First-principles data

When a surface Ir atom (bonded to H and 9 Ir, and to Si of the adsorbate; 0.1 Å above the adsorbate-free surface's top heavy atom; one of 2 alike) beside reacted SiH2(NMe2)2 (split into C4H12N2Si (on Ir) and 2 × H (on Ir)) on clean Ir(111) surface (areal coverage of 0.98 per square nanometer) is calculated with r2SCAN on r2SCAN+rVV10 geometries (remark: other products may be lower), the Bader atomic charge q(Ir) in the electronic ground state is -0.50 e, the atoms-in-molecules (AIM) charge on Ir with the core vacancy present and its charge counted is -0.59 e and the max–min spread in initial-state Ir 4f7/2 chemical shifts among like atoms is 0.07 eV.